* CdTh2N2Se2 (space group P42/nmc): r²SCAN electron density of states mass 0.28 m_e, effective density of conduction states at 300 K 3.7e+18 per cm³, distance to the next conduction band 0.12 eV, hole mass 0.91 m_e, hole density of states mass 1.4 m_e, effective density of valence states at 300 K 4e+19 per cm³
* La2Ru2Ge2B (space group C2/m): r²SCAN mean interband ε2 from 800 to 2500 nm 21
* intermetallic Sc₁₃Ag₂ (space group #2): r²SCAN formation energy -0.01 eV per atom
* Y₂Ti₃O₉ (yttrium titanium oxide) (space group #62): r²SCAN mean electron effective mass 1.40 electron masses